Relaxed structures from a DFT study of the reaction N-Ta(NtBu)(NEt2)2* + NH3 + NH3 → N-Ta(NtBu)(NH2)(NEt2)* + HNEt2 + NH3 (co-reactant's ligand exchange; following N-H* + Ta(NtBu)(NEt2)3 → N-Ta(NtBu)(NEt2)2* + HNEt2; the grafted Ta is bonded to one NH of the surface) on β-Si3N4(0001) with 6.0 NH2 and 6.0 NH per nm²

They can include metastable forms, forms that only their symmetry keeps from distorting, and reference structures, such as a clean host or a free molecule. Many lattices were held, and may come from another functional. Learned potentials proposed many of the starting structures, and made any amorphous part.

A slab (12 C, 79 H, 74 N, 45 Si and 1 Ta atoms), relaxed in r2SCAN+rVV10 with the first 60 atoms held:
211
Lattice="13.1581 0 0 -6.5791 11.3953 0 0 0 27.5" pbc="T T F"
H 10.907 0.976 6
H 6.859 1.361 6
H 1.971 1.461 6
H 4.328 4.775 6
H 0.28 5.159 6
H 8.55 5.26 6
H -2.251 8.573 6
H 6.859 8.958 6
H 1.971 9.058 6
H 4.546 1.866 6.36
H -0.657 2.727 6.36
H 9.268 3.005 6.359
H -2.033 5.664 6.36
H 5.922 6.525 6.36
H 2.69 6.803 6.359
H 4.546 9.463 6.36
H -0.657 10.323 6.36
H -3.89 10.602 6.359
N 8.772 0 7.197
Si 10.487 0.212 7.197
Si 7.731 1.378 7.197
Si 1.52 2.207 7.197
N -0.203 2.392 7.197
N 4.609 2.426 7.197
N 8.752 2.779 7.197
N 2.193 3.798 7.197
Si 3.908 4.011 7.197
Si 1.152 5.177 7.197
Si 8.099 6.006 7.197
N -1.97 6.225 7.197
N 6.376 6.19 7.197
N 2.173 6.577 7.197
N -4.386 7.597 7.197
Si -2.672 7.809 7.197
Si 7.731 8.975 7.197
Si 1.52 9.804 7.197
N -0.203 9.989 7.197
N 4.609 10.023 7.197
N -4.406 10.375 7.197
N 4.386 0 8.649
N 10.985 1.02 8.649
N 1.97 1.372 8.649
N 6.782 1.406 8.649
Si 5.059 1.591 8.649
Si -1.152 2.42 8.649
Si 9.251 3.586 8.649
N -2.193 3.798 8.649
N 4.406 4.818 8.649
N 0.203 5.205 8.649
N 8.549 5.171 8.649
Si -1.52 5.39 8.649
Si 5.427 6.218 8.649
Si 2.672 7.384 8.649
N 4.386 7.597 8.649
N -2.173 8.617 8.649
N 1.97 8.969 8.649
N 6.782 9.003 8.649
Si 5.059 9.188 8.649
Si -1.152 10.017 8.649
Si -3.908 11.183 8.649
Si 10.49 0.196 10.099
Si 7.743 1.384 10.095
Si 1.508 2.212 10.098
N -0.218 2.394 10.094
N 4.616 2.415 10.093
N 8.765 2.789 10.094
N 2.191 3.803 10.131
Si 3.912 3.999 10.101
Si 1.156 5.192 10.102
Si 8.085 6.008 10.1
N -1.962 6.21 10.1
N 6.359 6.191 10.097
N 2.178 6.593 10.097
N -4.384 7.597 10.129
Si -2.663 7.799 10.101
Si 7.736 8.986 10.098
Si 1.508 9.796 10.118
N -0.216 9.987 10.093
N 4.614 10.006 10.097
N -4.399 10.386 10.088
N 2.194 11.388 10.125
N 10.982 1.003 11.55
N 1.965 1.378 11.543
N 6.8 1.421 11.54
Si 5.085 1.588 11.549
Si -1.166 2.401 11.549
N 6.787 9.009 11.547
Si -3.904 11.201 11.541
N 4.391 0.003 11.638
Si 9.243 3.598 11.558
N 4.411 4.797 11.557
N 0.213 5.216 11.561
N 8.531 5.173 11.553
Si -1.508 5.39 11.567
Si 5.411 6.205 11.557
Si 2.655 7.398 11.566
N -2.159 8.603 11.552
N 1.935 8.965 11.585
Si 5.067 9.18 11.561
Si -1.153 10.012 11.555
N -2.192 3.799 11.666
N 4.377 7.592 11.658
N -0.145 2.376 12.921
N 4.59 2.45 12.938
N 8.739 2.733 12.942
N 6.412 6.211 12.944
N 2.178 6.489 12.946
N 4.563 10.048 12.946
N -4.413 10.333 12.912
Si 10.468 0.224 13.013
Si 7.726 1.358 13.004
Si 1.551 2.183 13.015
Si 3.91 4.01 13.017
Si 1.152 5.12 13.016
Si 8.107 6.006 13.011
N -2.017 6.262 12.964
Si -2.696 7.845 13.01
Si 7.732 8.966 12.996
N -0.169 10.04 12.951
Si 1.534 9.799 13.085
N 8.77 0.002 13.154
N 2.207 3.77 13.175
N 8.765 7.591 13.154
H 4.203 1.812 13.633
H 9.495 2.682 13.627
H -2.549 5.64 13.583
H 2.965 6.394 13.594
H 6.081 6.9 13.622
H 4.123 9.432 13.634
H -3.664 10.274 13.604
H -0.466 10.804 13.565
H -0.571 2.909 13.67
H 1.913 7.963 14.227
N 10.912 1.128 14.425
N 6.733 1.233 14.399
N 2.099 1.362 14.43
N 4.332 4.92 14.427
N 8.692 5.186 14.417
H -0.75 5.409 14.416
N -2.34 8.826 14.381
N 6.763 8.928 14.414
H -1.48 9.35 14.439
N 0.208 5.086 14.468
N 2.006 8.951 14.489
H 6.105 9.686 14.541
H 1.798 0.412 14.596
H 11.902 1.189 14.625
H 8.388 4.232 14.565
H 5.313 5.124 14.561
H 6.115 1.981 14.677
H -0.371 8.018 15.024
H 0.308 4.277 15.064
H 7.159 0.752 15.182
H 10.413 0.809 15.247
H 2.141 1.908 15.28
H 3.898 4.596 15.283
H 8.643 5.727 15.271
H 4.748 8.21 15.303
H -2.707 8.556 15.282
H 7.253 8.708 15.271
H 0.333 6.694 15.592
N 0.06 7.647 15.867
H 3.523 7.278 16.104
H 5.288 0.184 16.155
C 4.335 8.004 16.3
H 5.314 10.545 16.424
H 5.734 6.391 16.575
H -0.676 7.564 16.573
Ta 1.785 8.959 16.58
H 1.946 5.955 16.712
H 7.42 1.714 16.811
N 3.757 9.207 16.887
C 5.387 7.271 17.126
H 9.895 0.474 17.242
N 0.91 10.405 17.193
C -1.34 11.313 17.213
H 6.26 7.901 17.319
C 4.707 10.212 17.29
H -1.752 10.301 17.282
H 4.553 0.608 17.717
H -0.264 5.418 17.676
C 7.207 1.378 17.828
C 1.801 6.101 17.793
C 10.62 0.021 17.923
C 0.051 11.349 17.868
H 0.904 4.139 18.048
H 5.429 9.796 18.013
H 4.991 6.943 18.089
N 1.615 7.516 18.074
H 11.364 0.772 18.202
C 0.651 5.19 18.23
H 6.501 2.084 18.278
H 2.734 5.73 18.252
H 8.139 1.422 18.397
N -1.663 7.641 18.413
H -0.661 7.766 18.573
H -2.138 8.434 18.83
H 3.486 11.12 18.818
H -1.943 6.82 18.94
H 0.439 5.294 19.298
C -0.103 10.974 19.351
C 1.801 7.857 19.48
H 3.891 8.421 19.458
H -0.513 9.968 19.459
H 1.458 8.885 19.617
H 5.806 0.282 19.855
H 0.867 11.006 19.855
H 3.624 6.744 19.968
C 3.227 7.761 20.021
H 1.145 7.235 20.117
H 3.246 8.062 21.074

A slab (12 C, 79 H, 74 N, 45 Si and 1 Ta atoms), relaxed in r2SCAN+rVV10 with the first 60 atoms held:
211
Lattice="13.1581 0 0 -6.5791 11.3953 0 0 0 27.5" pbc="T T F"
H 10.907 0.976 6
H 6.859 1.361 6
H 1.971 1.461 6
H 4.328 4.775 6
H 0.28 5.159 6
H 8.55 5.26 6
H -2.251 8.573 6
H 6.859 8.958 6
H 1.971 9.058 6
H 4.546 1.866 6.36
H -0.657 2.727 6.36
H 9.268 3.005 6.359
H -2.033 5.664 6.36
H 5.922 6.525 6.36
H 2.69 6.803 6.359
H 4.546 9.463 6.36
H -0.657 10.323 6.36
H -3.89 10.602 6.359
N 8.772 0 7.197
Si 10.487 0.212 7.197
Si 7.731 1.378 7.197
Si 1.52 2.207 7.197
N -0.203 2.392 7.197
N 4.609 2.426 7.197
N 8.752 2.779 7.197
N 2.193 3.798 7.197
Si 3.908 4.011 7.197
Si 1.152 5.177 7.197
Si 8.099 6.006 7.197
N -1.97 6.225 7.197
N 6.376 6.19 7.197
N 2.173 6.577 7.197
N -4.386 7.597 7.197
Si -2.672 7.809 7.197
Si 7.731 8.975 7.197
Si 1.52 9.804 7.197
N -0.203 9.989 7.197
N 4.609 10.023 7.197
N -4.406 10.375 7.197
N 4.386 0 8.649
N 10.985 1.02 8.649
N 1.97 1.372 8.649
N 6.782 1.406 8.649
Si 5.059 1.591 8.649
Si -1.152 2.42 8.649
Si 9.251 3.586 8.649
N -2.193 3.798 8.649
N 4.406 4.818 8.649
N 0.203 5.205 8.649
N 8.549 5.171 8.649
Si -1.52 5.39 8.649
Si 5.427 6.218 8.649
Si 2.672 7.384 8.649
N 4.386 7.597 8.649
N -2.173 8.617 8.649
N 1.97 8.969 8.649
N 6.782 9.003 8.649
Si 5.059 9.188 8.649
Si -1.152 10.017 8.649
Si -3.908 11.183 8.649
Si 10.49 0.196 10.099
Si 7.743 1.386 10.094
Si 1.507 2.21 10.099
N -0.218 2.391 10.093
N 4.613 2.415 10.09
N 8.765 2.79 10.092
N 2.191 3.801 10.129
Si 3.912 3.999 10.1
Si 1.158 5.192 10.103
Si 8.085 6.008 10.1
N -1.961 6.208 10.099
N 6.359 6.191 10.097
N 2.179 6.595 10.099
N -4.385 7.598 10.13
Si -2.662 7.796 10.102
Si 7.736 8.987 10.1
Si 1.506 9.798 10.116
N -0.218 9.987 10.091
N 4.616 10.006 10.098
N -4.401 10.387 10.09
N 2.193 11.39 10.124
N 1.955 1.374 11.548
N 6.796 1.426 11.536
Si 5.081 1.587 11.546
Si -1.165 2.399 11.55
Si -1.162 10.012 11.549
Si -3.908 11.199 11.546
N 4.385 0.004 11.631
N 10.986 0.999 11.551
Si 9.247 3.601 11.553
N 4.409 4.799 11.555
N 0.218 5.216 11.561
N 8.535 5.175 11.552
Si -1.501 5.384 11.563
Si 5.412 6.206 11.558
Si 2.655 7.403 11.568
N -2.159 8.598 11.554
N 1.935 8.972 11.587
N 6.791 9.014 11.553
Si 5.07 9.182 11.563
N -2.189 3.795 11.656
N 4.378 7.595 11.66
N -0.153 2.38 12.929
N 4.58 2.449 12.932
N 8.741 2.738 12.936
N 6.42 6.215 12.94
N 4.557 10.049 12.949
N -0.175 10.054 12.935
N -4.399 10.324 12.925
Si 10.464 0.228 13.014
Si 7.723 1.366 12.997
Si 1.544 2.189 13.016
Si 3.902 4.01 13.01
Si 1.148 5.134 13.026
Si 8.115 6.006 13.012
N -2.014 6.247 12.954
N 2.173 6.505 12.951
Si -2.676 7.828 13.016
Si 7.738 8.959 13.003
N 8.767 0.009 13.147
Si 1.517 9.816 13.074
N 2.2 3.777 13.173
N -4.38 7.592 13.168
H 4.191 1.812 13.627
H 9.494 2.684 13.623
H -0.551 2.982 13.642
H -2.509 5.62 13.594
H 2.95 6.421 13.612
H 6.09 6.9 13.621
H 4.123 9.428 13.634
H -3.638 10.265 13.605
H -0.5 10.779 13.577
H 1.832 7.992 14.276
N 10.892 1.132 14.428
N 6.738 1.251 14.394
N 2.1 1.368 14.429
N 4.339 4.913 14.42
N 8.685 5.181 14.422
N -2.259 8.771 14.398
N 6.745 8.906 14.411
N 0.213 5.088 14.469
H 5.325 5.105 14.537
H -0.674 5.565 14.524
N 1.936 8.988 14.512
H -1.318 9.137 14.461
H 6.074 9.657 14.508
H 1.805 0.415 14.589
H 11.877 1.233 14.632
H 8.376 4.229 14.566
H 6.113 1.993 14.668
H 0.293 4.307 15.101
H 7.169 0.774 15.176
H 10.384 0.824 15.25
H 2.124 1.911 15.281
H 3.921 4.571 15.277
H 8.623 5.725 15.274
H 4.59 7.984 15.282
H -2.621 8.466 15.292
H 7.247 8.745 15.275
H -0.352 7.799 15.576
H 5.28 0.109 15.978
H 0.547 6.584 16.049
H 3.387 7.084 16.176
H 5.153 10.373 16.203
N 0.26 7.518 16.342
C 4.229 7.796 16.307
H 5.61 6.154 16.553
Ta 1.727 8.982 16.563
H 7.242 1.829 16.775
N 3.711 9.017 16.911
C -1.381 11.265 17.04
C 5.328 7.069 17.079
H -1.748 10.237 17.122
N 0.931 10.488 17.146
H 6.226 7.687 17.161
C 4.698 10.045 17.156
H 9.874 0.295 17.309
H 4.458 0.539 17.493
C 7.057 1.435 17.775
H 1.459 5.983 17.778
H -1.109 7.437 17.845
H 5.529 9.647 17.762
C -0.029 11.378 17.763
C 4.13 11.259 17.867
H 11.485 0.622 17.999
H 5.019 6.802 18.092
H 7.994 1.492 18.336
H 6.326 2.087 18.265
H 3.017 6.288 18.538
C 1.938 6.402 18.666
N 1.621 7.847 18.679
N -1.482 7.514 18.804
H 0.599 7.891 18.785
H -2.197 8.233 18.806
H 3.742 10.987 18.854
H -1.944 6.639 19.032
C -0.248 10.971 19.229
H 4.256 8.541 19.29
H -0.51 9.912 19.306
H 5.52 0.166 19.668
H 1.616 4.566 19.748
H 2.031 9.618 19.677
H 0.654 11.153 19.82
C 1.459 5.638 19.894
C 2.176 8.555 19.866
H 0.392 5.809 20.058
C 3.641 8.293 20.154
H 3.839 7.255 20.436
H 1.571 8.299 20.747
H 1.991 5.932 20.801
H 3.952 8.922 20.993

A slab (12 C, 79 H, 74 N, 45 Si and 1 Ta atoms), relaxed in r2SCAN+rVV10 with the first 60 atoms held:
211
Lattice="13.1581 0 0 -6.5791 11.3953 0 0 0 27.5" pbc="T T F"
H 10.907 0.976 6
H 6.859 1.361 6
H 1.971 1.461 6
H 4.328 4.775 6
H 0.28 5.159 6
H 8.55 5.26 6
H -2.251 8.573 6
H 6.859 8.958 6
H 1.971 9.058 6
H 4.546 1.866 6.36
H -0.657 2.727 6.36
H 9.268 3.005 6.359
H -2.033 5.664 6.36
H 5.922 6.525 6.36
H 2.69 6.803 6.359
H 4.546 9.463 6.36
H -0.657 10.323 6.36
H -3.89 10.602 6.359
N 8.772 0 7.197
Si 10.487 0.212 7.197
Si 7.731 1.378 7.197
Si 1.52 2.207 7.197
N -0.203 2.392 7.197
N 4.609 2.426 7.197
N 8.752 2.779 7.197
N 2.193 3.798 7.197
Si 3.908 4.011 7.197
Si 1.152 5.177 7.197
Si 8.099 6.006 7.197
N -1.97 6.225 7.197
N 6.376 6.19 7.197
N 2.173 6.577 7.197
N -4.386 7.597 7.197
Si -2.672 7.809 7.197
Si 7.731 8.975 7.197
Si 1.52 9.804 7.197
N -0.203 9.989 7.197
N 4.609 10.023 7.197
N -4.406 10.375 7.197
N 4.386 0 8.649
N 10.985 1.02 8.649
N 1.97 1.372 8.649
N 6.782 1.406 8.649
Si 5.059 1.591 8.649
Si -1.152 2.42 8.649
Si 9.251 3.586 8.649
N -2.193 3.798 8.649
N 4.406 4.818 8.649
N 0.203 5.205 8.649
N 8.549 5.171 8.649
Si -1.52 5.39 8.649
Si 5.427 6.218 8.649
Si 2.672 7.384 8.649
N 4.386 7.597 8.649
N -2.173 8.617 8.649
N 1.97 8.969 8.649
N 6.782 9.003 8.649
Si 5.059 9.188 8.649
Si -1.152 10.017 8.649
Si -3.908 11.183 8.649
Si 10.492 0.199 10.1
Si 7.741 1.39 10.098
Si 1.505 2.21 10.1
N -0.219 2.394 10.095
N 4.614 2.414 10.093
N 8.763 2.792 10.096
N 2.192 3.801 10.132
Si 3.913 3.999 10.1
Si 1.159 5.192 10.101
Si 8.086 6.007 10.101
N -1.962 6.21 10.096
N 6.359 6.188 10.096
N 2.182 6.593 10.1
N -4.387 7.597 10.123
Si -2.666 7.796 10.099
Si 7.738 8.986 10.101
Si 1.506 9.803 10.107
N -0.218 9.989 10.091
N 4.614 10.007 10.096
N -4.402 10.39 10.093
N 2.193 11.393 10.124
N 6.794 1.426 11.544
N -2.169 8.6 11.546
Si -1.168 10.005 11.548
N 4.383 0.002 11.64
N 10.992 1 11.552
N 1.954 1.379 11.554
Si 5.078 1.585 11.551
Si -1.165 2.406 11.557
Si 9.243 3.604 11.561
N 4.409 4.8 11.557
N 0.218 5.222 11.557
N 8.533 5.178 11.555
Si -1.505 5.387 11.56
Si 5.419 6.204 11.559
Si 2.664 7.405 11.564
N 1.946 8.974 11.572
N 6.793 9.014 11.554
Si 5.075 9.18 11.556
Si -3.912 11.2 11.551
N -2.194 3.798 11.654
N 4.385 7.593 11.656
N -0.158 2.412 12.939
N 4.57 2.449 12.937
N 8.734 2.741 12.948
N 6.423 6.213 12.943
N -2.004 6.259 12.943
N -0.171 10.023 12.926
N 4.566 10.046 12.937
N -4.408 10.332 12.934
Si 10.475 0.223 13.012
Si 7.717 1.366 13.008
Si 1.535 2.207 13.013
Si 3.902 4.015 13.013
Si 1.145 5.157 13.017
Si 8.122 6.015 13.018
N 2.181 6.528 12.963
Si -2.679 7.83 13.013
Si 7.726 8.964 13.015
Si 1.519 9.831 13.031
N 8.772 0.013 13.138
N -4.383 7.603 13.148
N 2.196 3.796 13.182
H 4.183 1.815 13.634
H 9.493 2.686 13.63
H -0.506 3.08 13.628
H -2.433 5.632 13.625
H 2.977 6.41 13.596
H 6.094 6.901 13.623
H -3.64 10.267 13.605
H -0.525 10.687 13.615
H 4.232 9.424 13.669
N 10.903 1.099 14.43
N 6.726 1.233 14.411
N 2.076 1.363 14.437
N 4.335 4.919 14.427
N 0.141 5.067 14.419
N 8.695 5.213 14.436
H 1.848 8.026 14.37
N -2.267 8.738 14.415
H 1.704 0.422 14.528
N 6.769 8.889 14.451
N 1.934 9.042 14.512
H 11.882 1.275 14.608
H 8.381 4.269 14.615
H 5.318 5.122 14.556
H -0.532 5.806 14.569
H -1.297 8.911 14.635
H 6.136 9.661 14.624
H 6.106 1.993 14.653
H 7.219 0.852 15.213
H -2.844 8.57 15.23
H 10.41 0.781 15.258
H 1.899 1.895 15.282
H 3.916 4.557 15.275
H 0.632 4.826 15.269
H 8.669 5.786 15.271
H 7.347 8.698 15.269
H 3.722 0.138 15.706
H 5.072 7.593 15.807
H 8.701 2.412 15.958
H 3.387 7.207 16.034
H 1.136 6.875 16.341
H -1.573 10.775 16.348
Ta 2.16 9.534 16.449
H -1.332 7.199 16.503
C 4.272 7.602 16.562
N -2.504 11.12 16.57
H 10.189 2.144 16.876
N 1.994 11.268 16.915
H 6.45 1.626 16.977
C 9.109 2.287 16.964
H -0.834 5.58 17.024
N 3.995 8.981 16.961
N -4.275 8.585 17.141
H 6.045 9.348 17.116
H -3.735 9.457 17.075
H 4.216 0.498 17.214
H 4.667 5.618 17.319
C -0.777 6.644 17.266
C 0.677 7.105 17.313
H 5.013 10.763 17.273
H 8.936 3.21 17.527
H -3.643 7.882 17.515
N 0.838 8.537 17.568
C 5.104 9.708 17.558
C 8.45 1.1 17.678
C 4.613 6.644 17.697
C 6.969 1.438 17.918
H -4.98 8.733 17.857
H 1.225 6.507 18.06
H 5.587 6.878 18.136
H -1.271 6.786 18.232
H 6.461 0.618 18.432
H 6.886 2.336 18.539
H 3.859 6.688 18.489
H -0.88 8.871 18.75
C 0.211 9.008 18.798
H 10.197 0.692 18.894
H 0.382 10.084 18.855
C 9.137 0.91 19.038
C 5.18 9.621 19.082
H 5.383 8.606 19.429
H 4.235 9.943 19.525
H 5.972 10.276 19.462
H 8.686 0.076 19.585
H 9.049 1.814 19.649
H 0.53 7.279 20.097
C 0.756 8.348 20.061
H 1.842 8.467 20.114
H 0.313 8.807 20.949

A slab (12 C, 79 H, 74 N, 45 Si and 1 Ta atoms), relaxed in r2SCAN+rVV10 with the first 60 atoms held:
211
Lattice="13.1581 0 0 -6.5791 11.3953 0 0 0 27.5" pbc="T T F"
H 10.907 0.976 6
H 6.859 1.361 6
H 1.971 1.461 6
H 4.328 4.775 6
H 0.28 5.159 6
H 8.55 5.26 6
H -2.251 8.573 6
H 6.859 8.958 6
H 1.971 9.058 6
H 4.546 1.866 6.36
H -0.657 2.727 6.36
H 9.268 3.005 6.359
H -2.033 5.664 6.36
H 5.922 6.525 6.36
H 2.69 6.803 6.359
H 4.546 9.463 6.36
H -0.657 10.323 6.36
H -3.89 10.602 6.359
N 8.772 0 7.197
Si 10.487 0.212 7.197
Si 7.731 1.378 7.197
Si 1.52 2.207 7.197
N -0.203 2.392 7.197
N 4.609 2.426 7.197
N 8.752 2.779 7.197
N 2.193 3.798 7.197
Si 3.908 4.011 7.197
Si 1.152 5.177 7.197
Si 8.099 6.006 7.197
N -1.97 6.225 7.197
N 6.376 6.19 7.197
N 2.173 6.577 7.197
N -4.386 7.597 7.197
Si -2.672 7.809 7.197
Si 7.731 8.975 7.197
Si 1.52 9.804 7.197
N -0.203 9.989 7.197
N 4.609 10.023 7.197
N -4.406 10.375 7.197
N 4.386 0 8.649
N 10.985 1.02 8.649
N 1.97 1.372 8.649
N 6.782 1.406 8.649
Si 5.059 1.591 8.649
Si -1.152 2.42 8.649
Si 9.251 3.586 8.649
N -2.193 3.798 8.649
N 4.406 4.818 8.649
N 0.203 5.205 8.649
N 8.549 5.171 8.649
Si -1.52 5.39 8.649
Si 5.427 6.218 8.649
Si 2.672 7.384 8.649
N 4.386 7.597 8.649
N -2.173 8.617 8.649
N 1.97 8.969 8.649
N 6.782 9.003 8.649
Si 5.059 9.188 8.649
Si -1.152 10.017 8.649
Si -3.908 11.183 8.649
Si 10.491 0.199 10.099
Si 7.74 1.39 10.098
Si 1.505 2.21 10.099
N -0.219 2.393 10.095
N 4.614 2.414 10.094
N 8.762 2.792 10.096
N 2.192 3.801 10.131
Si 3.913 3.998 10.1
Si 1.159 5.192 10.101
Si 8.086 6.007 10.102
N -1.962 6.21 10.096
N 6.359 6.189 10.096
N 2.181 6.594 10.1
N -4.387 7.597 10.123
Si -2.666 7.796 10.098
Si 7.737 8.986 10.1
Si 1.507 9.803 10.108
N -0.217 9.988 10.092
N 4.613 10.006 10.096
N -4.402 10.39 10.092
N 2.193 11.393 10.125
N 6.794 1.424 11.545
N -2.17 8.6 11.546
Si -1.167 10.004 11.549
N 4.384 0 11.642
N 10.991 1 11.55
N 1.956 1.378 11.553
Si 5.078 1.584 11.551
Si -1.166 2.406 11.556
Si 9.242 3.603 11.561
N 4.41 4.8 11.556
N 0.217 5.221 11.555
N 8.533 5.177 11.556
Si -1.506 5.387 11.56
Si 5.419 6.204 11.56
Si 2.664 7.404 11.564
N 1.948 8.974 11.575
N 6.792 9.015 11.552
Si 5.074 9.18 11.555
Si -3.912 11.199 11.551
N 10.963 3.798 11.654
N 4.384 7.592 11.656
N -0.159 2.412 12.936
N 4.57 2.449 12.937
N 8.734 2.74 12.948
N 6.422 6.214 12.945
N -2.003 6.26 12.943
N -0.169 10.018 12.929
N 4.562 10.047 12.936
N -4.41 10.332 12.934
Si 10.474 0.225 13.011
Si 7.716 1.365 13.01
Si 1.534 2.207 13.01
Si 3.901 4.015 13.012
Si 1.145 5.155 13.014
Si 8.121 6.015 13.018
N 2.177 6.528 12.961
Si -2.681 7.83 13.012
Si 7.724 8.963 13.014
Si 1.521 9.828 13.037
N 8.771 0.011 13.146
N -4.383 7.603 13.147
N 2.197 3.794 13.178
H 4.186 1.815 13.636
H 9.493 2.687 13.63
H -0.508 3.076 13.627
H -2.435 5.633 13.625
H 2.972 6.41 13.595
H 6.096 6.905 13.624
H -3.645 10.271 13.608
H -0.528 10.676 13.621
H 4.224 9.423 13.665
N 10.902 1.108 14.425
N 6.724 1.237 14.412
N 2.064 1.363 14.439
N 4.33 4.923 14.421
N 0.142 5.061 14.414
N 8.696 5.213 14.438
H 1.796 8.023 14.386
N -2.27 8.739 14.414
N 6.759 8.885 14.441
H 1.685 0.425 14.524
N 1.929 9.036 14.527
H 11.883 1.27 14.608
H 8.378 4.27 14.613
H 5.312 5.136 14.553
H -0.535 5.797 14.56
H 6.119 9.653 14.599
H 6.102 1.996 14.65
H -1.3 8.895 14.651
H 7.207 0.849 15.217
H -2.858 8.582 15.222
H 10.406 0.792 15.25
H 1.867 1.896 15.28
H 3.904 4.582 15.273
H 0.634 4.826 15.265
H 8.647 5.788 15.272
H 7.333 8.704 15.266
H 3.639 0.185 15.713
H 3.806 7.325 15.71
H 8.746 2.338 16.026
H -1.447 7.025 16.309
H -1.676 10.745 16.3
H 1.07 6.818 16.444
H 5.354 7.756 16.374
Ta 2.005 9.482 16.489
N -2.589 11.117 16.552
C 4.307 7.571 16.655
H 6.392 1.619 16.944
H 6.183 10.02 16.886
H 10.181 1.961 16.993
C 9.112 2.185 17.044
H -0.912 5.468 16.967
H -3.85 9.463 17.026
N 1.856 11.209 16.99
N -4.399 8.595 17.076
H 4.17 0.459 17.227
H 4.806 5.531 17.189
C -0.939 6.545 17.152
N 3.729 8.797 17.212
H 4.957 11.264 17.156
C 0.471 7.103 17.325
H -3.775 7.876 17.43
N 0.521 8.559 17.458
H 8.992 3.121 17.6
C 4.226 6.367 17.592
C 5.527 10.465 17.639
C 8.348 1.052 17.74
H 3.191 6.042 17.726
H 8.056 8.735 17.796
C 6.883 1.486 17.909
H -1.536 6.705 18.054
H 0.95 6.614 18.189
C 4.574 9.428 18.222
H -1.358 8.862 18.373
H 6.154 10.908 18.42
H 6.321 0.746 18.484
H 6.836 2.437 18.45
C -0.295 9.09 18.543
H -0.207 10.176 18.505
H 4.631 6.599 18.58
H 5.151 8.654 18.748
H 3.94 9.898 18.979
H 10.015 0.613 19.063
C 8.949 0.844 19.137
H 8.448 0.017 19.649
H 8.837 1.748 19.744
C 0.118 8.6 19.927
H -0.038 7.525 20.047
H 1.178 8.808 20.105
H -0.468 9.106 20.7
